Computed values

crystal & symmetry & method & result \\
\hline
Sm3AgSiS7 & P63, #173 & r2SCAN & Ag phonon band center 114 cm-1; Sm phonon band center 102 cm-1; Si phonon band center 394 cm-1; S phonon band center 246 cm-1 \\
K2AuAsS4 & P21/m & r²SCAN+rVV10 & K phonon band center 100 cm-1; Au phonon band center 72 cm-1; As phonon band center 226 cm-1; S phonon band center 231 cm-1 \\
manganese niobium sulfide (MnNb2S6) & C2/m, #12 & r²SCAN+rVV10 & phonon band center 250 cm-1; equivalent Debye temperature for the first phonon frequency moment 480 K; widest phononic band gap 0 cm-1; zero-point vibrational energy 46.6 meV per atom; constant-volume specific heat (Cv, 298 K) 0.453 J g⁻¹ K⁻¹ \\
MgFeSiO4 & Pnma, #62 & r²SCAN+U & Mg phonon band center 309 cm-1; Fe phonon band center 204 cm-1; Si phonon band center 584 cm-1; O phonon band center 489 cm-1 \\
silver gallium aluminum selenide (Ag2GaAlSe4) & I-4, #82 & r²SCAN+rVV10 & Ag phonon band center 74 cm-1; Ga phonon band center 175 cm-1; Al phonon band center 311 cm-1; Se phonon band center 154 cm-1 \\
manganese vanadium oxide (Mn2VO6) & P42/mnm, #136 & r²SCAN+U & phonon band center 421 cm-1; equivalent Debye temperature for the first phonon frequency moment 807 K; widest phononic band gap 0 cm-1; zero-point vibrational energy 78.3 meV per atom; constant-volume specific heat (Cv, 298 K) 0.619 J g⁻¹ K⁻¹ \\
magnesium indium antimonide (MgInSb) & Pnma, #62 & r²SCAN+rVV10 & Mg phonon band center 192 cm-1; In phonon band center 67 cm-1; Sb phonon band center 94 cm-1 \\
Tl3V5O14 & P31m & r2SCAN & Tl phonon band center 42 cm-1; V phonon band center 378 cm-1; O phonon band center 414 cm-1 \\
Hg2Sb2O7 pyrochlore & - & r2SCAN & Hg phonon band center 87 cm-1; Sb phonon band center 243 cm-1; O phonon band center 435 cm-1 \\
BaPt2P3 & P21/c & r2SCAN & Ba phonon band center 69 cm-1; Pt phonon band center 118 cm-1; P phonon band center 338 cm-1 \\
bismuth ruthenium telluride (BiRuTe) & P21/c, #14 & r2SCAN & Bi phonon band center 102 cm-1; Ru phonon band center 188 cm-1; Te phonon band center 150 cm-1 \\
calcium palladium germanide (Ca3Pd4Ge4) & Immm, #71 & r2SCAN & Ca phonon band center 147 cm-1; Pd phonon band center 116 cm-1; Ge phonon band center 161 cm-1 \\
potassium lithium aluminum hydride (K2LiAlH6) & R-3m, #166 & r2SCAN & K phonon band center 126 cm-1; Li phonon band center 317 cm-1; Al phonon band center 294 cm-1; H phonon band center 956 cm-1 \\
silver gold gallium telluride (AgAuGa2Te4) & I-4, #82 & r²SCAN+rVV10 & Ag phonon band center 83 cm-1; Au phonon band center 52 cm-1; Ga phonon band center 159 cm-1; Te phonon band center 116 cm-1 \\
hafnium beryllium silicide (HfBeSi) & P63/mmc, #194 & r2SCAN & Hf phonon band center 131 cm-1; Be phonon band center 554 cm-1; Si phonon band center 358 cm-1 \\
strontium phosphide (Sr5P8) & C2/m, #12 & r²SCAN+rVV10 & Sr phonon band center 115 cm-1; P phonon band center 265 cm-1 \\
calcium manganese oxide (CaMnO2) & Pmmn, #59 & r²SCAN+U & Ca phonon band center 254 cm-1; Mn phonon band center 170 cm-1; O phonon band center 350 cm-1 \\
strontium magnesium telluride (SrMgTe2) & R-3m, #166 & r²SCAN+rVV10 & Sr phonon band center 110 cm-1; Mg phonon band center 159 cm-1; Te phonon band center 92 cm-1 \\
gamma-Si3N4 & - & r2SCAN & Si phonon band center 502 cm-1; N phonon band center 693 cm-1 \\
Ca10V3O12(PO4)3F2 & P-6, #174 & r2SCAN & Ca phonon band center 207 cm-1; V phonon band center 434 cm-1; P phonon band center 642 cm-1; O phonon band center 461 cm-1; F phonon band center 222 cm-1 \\
magnesium cobalt manganese oxide (Mg14CoMnO16) & P4/mmm, #123 & r²SCAN+U & Mg phonon band center 344 cm-1; Co phonon band center 224 cm-1; Mn phonon band center 227 cm-1; O phonon band center 439 cm-1 \\
Ag3SbS4 & I-42m, #121 & r2SCAN & Ag phonon band center 64 cm-1; Sb phonon band center 150 cm-1; S phonon band center 230 cm-1 \\
yttrium aluminum chromium oxide (Y3Al3Cr2O12) & Ia-3d, #230 & r²SCAN+U & Y phonon band center 190 cm-1; Al phonon band center 479 cm-1; Cr phonon band center 325 cm-1; O phonon band center 475 cm-1 \\
Sr2Mn3(HPO4)2(PO4)2 & P21/c, #14 & r²SCAN+U & Sr phonon band center 120 cm-1; Mn phonon band center 185 cm-1; H phonon band center 1553 cm-1; P phonon band center 640 cm-1; O phonon band center 494 cm-1 \\